First-principles data

At the HSE06 hybrid DFT level, a stack of amorphous Al2O3 between Mo(110) electrodes with 6.2 more O per nm² (remark: one small model of the interface) shows a net electron gain of the electrode per interface area, Bader partitioning of -7.73 per nm².